DFT results

amorphous SiO₂ (OH/Si = 1/6, modeled as Si₃₆O₇₅H₆), reaction Si-O + HBr → Si-Br + H-O of one molecule with one Si-O bond, representative scissile bond of 1.59 Å, attacked Si center 4-fold coordinated by O, departing O 2-fold by Si with a bond angle of 172° / transition-state theory on r2SCAN+rVV10 (remark: not checked against measurements; the glass is a bond-switching model; rough, as the saddle's unstable mode wasn't resolved; the attacked bond doesn't fully break; no tunnelling or back reaction) / base-10 logarithm of the ZPE-inclusive rate prefactor in s⁻¹ at 900 °C: 11.9
Si-rich hydrogenated amorphous silicon nitride (a-SiN:H, 13 at.% H, Si₅₂N₅₆H₁₆ supercell), reaction Si-Si + NH3 → Si-NH2 + H-Si of one molecule with one Si-Si bond, one 2.43 Å Si–Si bond picked for a low transition state, attacked Si bonded to 3 N and 1 Si, leaving Si bonded to 1 H, 2 N and 1 Si at 106°, 110° and 117° to the bond / transition-state theory on r2SCAN+rVV10 (remark: not checked against measurements; the glass is a bond-switching model; other bonds change too; the highest of 2 saddles; leaves out any barrier to the bond's final parting; a higher saddle may lie on the way; no tunnelling or back reaction) / base-10 logarithm of the ZPE-inclusive rate prefactor in s⁻¹ at 900 °C: 12.9
a-GeSe, reaction Ge-Ge + H2 → Ge-H + H-Ge of one molecule with one Ge-Ge bond, at one representative 2.55 Å bond, attacked Ge coordinated to 2 Se and 2 Ge, leaving Ge coordinated to 3 Se and 1 Ge at 105°, 115° and 132° to that bond / transition-state theory on r2SCAN+rVV10 (remark: not checked against measurements; a learned potential made the glass; other bonds change too; a higher saddle may lie on the way; no tunnelling or back reaction) / base-10 logarithm of the ZPE-inclusive rate prefactor in s⁻¹ at 25 °C: 13.3 / log₁₀ k (k in s⁻¹, from the reactant complex, 400 °C): 4.4 / base-10 logarithm of the ZPE-inclusive rate prefactor in s⁻¹ at 400 °C: 12.7 / log₁₀ k (k in s⁻¹, from the reactant complex, 900 °C): 7.7 / base-10 logarithm of the ZPE-inclusive rate prefactor in s⁻¹ at 900 °C: 12.4
a-Si₄O₅N₂, reaction Si-N + H2 → Si-H + H-N of one molecule with one Si-N bond, a single 1.74 Å bond taken as typical, Si under attack has 2 Si–O and 2 Si–N bonds, leaving N bridges 3 Si with angles of 115° and 126° to the attacked bond / transition-state theory on r2SCAN+rVV10 (remark: not checked against measurements; a learned potential made the glass; the highest of 3 saddles; rough, as the saddle's unstable mode wasn't resolved; no tunnelling or back reaction) / base-10 logarithm of the ZPE-inclusive rate prefactor in s⁻¹ at 900 °C: 11.0
amorphous InGaZnO4, reaction Ga-O + CH3OH → Ga-OCH3 + H-O of one molecule with one Ga-O bond, at one 1.86 Å bond picked as typical, with the attacked Ga bonded to 5 O, and the leaving O to 2 Ga, 1 In and 1 Zn at angles of 91°, 100° and 158° to the bond / transition-state theory on r2SCAN+rVV10 (remark: not checked against measurements; a learned potential made the glass; other bonds change too; the attacked bond doesn't fully break; no tunnelling or back reaction) / base-10 logarithm of the ZPE-inclusive rate prefactor in s⁻¹ at 25 °C: 14.1 / base-10 logarithm of the ZPE-inclusive rate prefactor in s⁻¹ at 400 °C: 13.6 / base-10 logarithm of the ZPE-inclusive rate prefactor in s⁻¹ at 900 °C: 13.4
amorphous hydrogenated silicon carbide (a-SiC:H) containing 42 at.% hydrogen (Si₄₀C₄₄H₆₀ model), reaction Si-C + HCl → Si-Cl + H-C of one molecule with one Si-C bond, d(Si–C) = 1.89 Å, bond selected for a low-lying product, attacked Si 4-fold coordinated by C, leaving C bonded to 1 H and 3 Si, angles 84°, 113°, 116° to the bond / transition-state theory on r2SCAN+rVV10 (remark: not checked against measurements; the glass is a bond-switching model; no tunnelling or back reaction) / base-10 logarithm of the ZPE-inclusive rate prefactor in s⁻¹ at 25 °C: 14.0 / log₁₀ k (k in s⁻¹, from the reactant complex, 400 °C): 2.3 / log₁₀ of the pseudo-first-order rate constant per bond in s⁻¹, in equilibrium with gas at 1 bar and 400 °C: -5.6 / base-10 logarithm of the ZPE-inclusive rate prefactor in s⁻¹ at 400 °C: 13.4 / log₁₀ k (k in s⁻¹, from the reactant complex, 900 °C): 6.8 / log₁₀ of the pseudo-first-order rate constant per bond in s⁻¹, in equilibrium with gas at 1 bar and 900 °C: -0.7
organosilicate glass (SiCOH) with one methyl group to each Si (modelled as Si22C22O33H66), reaction Si-O + H2S → Si-SH + H-O of one molecule with one Si-O bond, at one 1.64 Å bond picked for a low transition state, with the attacked Si bonded to 3 O and 1 C, and the leaving O to 2 Si at an angle of 127° to the bond / transition-state theory on r2SCAN+rVV10 (remark: not checked against measurements; the glass is a bond-switching model; rough, as the saddle's unstable mode wasn't resolved; no tunnelling or back reaction) / base-10 logarithm of the ZPE-inclusive rate prefactor in s⁻¹ at 25 °C: 10.1 / log₁₀ k (k in s⁻¹, from the reactant complex, 400 °C): -2.8 / log₁₀ of the pseudo-first-order rate constant per bond in s⁻¹, in equilibrium with gas at 1 bar and 400 °C: -6.1 / base-10 logarithm of the ZPE-inclusive rate prefactor in s⁻¹ at 400 °C: 10.4 / log₁₀ k (k in s⁻¹, from the reactant complex, 900 °C): 2.9 / log₁₀ of the pseudo-first-order rate constant per bond in s⁻¹, in equilibrium with gas at 1 bar and 900 °C: -1.3
amorphous Si₄₀O₄₀N₁₈C₁₀H₁₄ cell representing SiOCN with 11 at.% H, reaction Si-N + HBr → Si-Br + H-N of one molecule with one Si-N bond, a single 1.73 Å bond taken as typical, Si under attack has 3 Si–O and 1 Si–N bonds, leaving N bridges 3 Si with angles of 115° and 122° to the attacked bond / transition-state theory on r2SCAN+rVV10 (remark: not checked against measurements; the glass is a bond-switching model; the highest of 2 saddles; no tunnelling or back reaction) / base-10 logarithm of the ZPE-inclusive rate prefactor in s⁻¹ at 900 °C: 12.2
amorphous WO3, reaction W-O + H2O → W-OH + H-O of one molecule with one W-O bond, at one 1.76 Å bond picked for a low transition state, with the attacked W bonded to 5 O, and the leaving O to 2 W at an angle of 126° to the bond / transition-state theory on r2SCAN+rVV10 (remark: not checked against measurements; a learned potential made the glass; other bonds change too; its cells are open ones, with large voids; no tunnelling or back reaction) / base-10 logarithm of the ZPE-inclusive rate prefactor in s⁻¹ at 25 °C: 14.7 / base-10 logarithm of the ZPE-inclusive rate prefactor in s⁻¹ at 400 °C: 13.7 / base-10 logarithm of the ZPE-inclusive rate prefactor in s⁻¹ at 900 °C: 13.4
a-TiSi₂O₆, reaction Si-O + H2O → Si-OH + H-O of one molecule with one Si-O bond, attack at Si 4-fold coordinated by O, leaving O linked to 1 Si and 1 Ti with a 140° bond angle, one 1.64 Å bond chosen for low product energy / transition-state theory on r2SCAN+rVV10 (remark: not checked against measurements; a learned potential made the glass; other bonds change too; includes the molecule's move from another atom, where it may react more easily; no tunnelling or back reaction) / base-10 logarithm of the ZPE-inclusive rate prefactor in s⁻¹ at 25 °C: 13.7 / base-10 logarithm of the ZPE-inclusive rate prefactor in s⁻¹ at 400 °C: 13.3 / base-10 logarithm of the ZPE-inclusive rate prefactor in s⁻¹ at 900 °C: 13.2
amorphous Na2Si2O5, reaction Si-O + HF → Si-F + H-O of one molecule with one Si-O bond, at one 1.61 Å bond picked as typical, with the attacked Si bonded to 4 O, and the leaving O to 2 Si at an angle of 162° to the bond / transition-state theory on r2SCAN+rVV10 (remark: not checked against measurements; a learned potential made the glass; other bonds change too; includes the molecule's move from another atom, where it may react more easily; leaves out any barrier to the bond's final parting; a higher saddle may lie on the way; no tunnelling or back reaction) / base-10 logarithm of the ZPE-inclusive rate prefactor in s⁻¹ at 25 °C: 12.9 / base-10 logarithm of the ZPE-inclusive rate prefactor in s⁻¹ at 400 °C: 12.6 / base-10 logarithm of the ZPE-inclusive rate prefactor in s⁻¹ at 900 °C: 12.5
a-ZnSnO₃, reaction Sn-O + NH3 → Sn-NH2 + H-O of one molecule with one Sn-O bond, at a representative 2.04 Å Sn–O bond, with the attacked Sn coordinated by 6 O, and the leaving O by 2 Sn and 1 Zn at 127° and 128° to that bond / transition-state theory on r2SCAN+rVV10 (remark: not checked against measurements; a learned potential made the glass; other bonds change too; includes the molecule's move from another atom, where it may react more easily; rough, as the saddle's unstable mode wasn't resolved; a higher saddle may lie on the way; no tunnelling or back reaction) / base-10 logarithm of the ZPE-inclusive rate prefactor in s⁻¹ at 25 °C: 13.7 / base-10 logarithm of the ZPE-inclusive rate prefactor in s⁻¹ at 400 °C: 13.2 / base-10 logarithm of the ZPE-inclusive rate prefactor in s⁻¹ at 900 °C: 13.0